{"formula": "V-doped 3C-SiC (F-43m) with 6.25% of the Si sites substituted (3.0×10²¹ cm⁻³)", "case": "periodic dopant array, charge state q = 0, cell fixed to the undoped r2SCAN lattice, local symmetry -42m, no SOC", "xc": "TASK on r2SCAN geometries", "remark": "not checked against measurements; another form is close in energy, and other methods may prefer it", "mean energy of the lowest minority-spin V d level in the conduction band (above the valence band edge) [eV]": 3.58, "bottom of the lowest minority-spin V d level in the conduction band (above the valence band edge) [eV]": 2.63, "top of the lowest minority-spin V d level in the conduction band (above the valence band edge) [eV]": 4.18, "filling of the lowest minority-spin V d level in the conduction band [%]": 0.0, "share on V of the lowest minority-spin V d level in the conduction band [%]": 70}